Simulation summary

At the PET-OMAD-S (machine-learned potential) level, Sc substituting for Ta in Ti6TaSiC4 [P-6m2] (1 in 4) shows a substitution energy of 0.02 eV.

According to DFT-LDA, Zn(Cd) in Rb2MgCdF6 [Fm-3m, #225] (1/4 substitution) (remark: doubtful: it includes the strain energy of another functional's geometry) has a substitution energy of -0.65 eV.

According to GGA-PBEsol, W(Ta) in a sheet of PtTa2Se6 (1/6 substitution) has a density of states within about 0.4 eV of the Fermi level of 0.200 states/eV per atom.

At the GGA-PBEsol level, Cd3Zn2S2Se3 [R3m, #160] shows a volume of 24.4 Å³/atom.

According to r²SCAN, neutral Va(Ti) (4-fold site) in Ti3SiO8 [Cm, #8] (36-atom host supercell) has a net spin moment of the cell of 4 μB and a largest spin moment on one atom of 1.253 μB.

According to r²SCAN, Pd2AuSi4 [R-3m, #166] has a density of states within about 0.4 eV of the Fermi level of 0.289 states/eV per atom.

According to SCAN+rVV10, K4InBr4Cl [I4/m, #87] has an electron effective mass of 0.74 m_e.

At the r2SCAN-L level, Sn(Bi) (site 2 of 3) in Bi3SbTe6 [P2_1/m, #11] (1/12 substitution) (remark: doubtful: it includes the strain energy of another functional's geometry) shows a substitution energy of 0.36 eV.

According to SevenNet-l3i5 (machine-learned potential), Pt3Ti2NiAl9 [R3, #146] has a bulk modulus of 104 GPa.

According to DFT-LDA, a film, in (100) orientation, of PdAu2Sn6 (slab thickness of about 10 Å, indexed in the ordered cell, Sn atoms nearest the surface replaced with Ge) (remark: doubtful) has a density of states within about 0.2 eV of the Fermi level of 0.563 states/eV per atom.

At the GGA-PBEsol level, Sc2Zr2O7(110) surface [C2/m, #12] (slab thickness = 5.3 Å) shows a surface energy of 1.03 J/m2.

At the r2SCANh level, neutral Pb(Sn) in MgPbSnS3 [P3m1, #156] (24-atom host supercell) shows a computed widest gap near the Fermi level of 0.771 eV and a computed gap between filled and empty levels of 0.771 eV.

At the HSE level, FeCo5(110) surface [P4/mmm, #123] (slab thickness = 3.5 Å) (remark: doubtful: the cells may be in different spin or electronic states, so their differences needn't come from the stated change) shows a magnetic moment of 2.16 μB/atom.

According to r2SCAN+SOC, neutral S(As) in La6As2SeS3 [C2/m, #12] (36-atom host supercell) has a density of states within about 0.4 eV of the Fermi level of 0.478 states/eV per atom.

At the r²SCAN level, Pd5Sn(110) surface [Cmme, #67] (slab thickness = 4.5 Å) shows a work function of 5.01 eV.

According to r²SCAN, a neutral Ni-on-Cr antisite in L12 CrNi3 [Pm-3m] (32-atom cell, Cr-rich) (remark: doubtful) has a formation energy of 0.63 eV.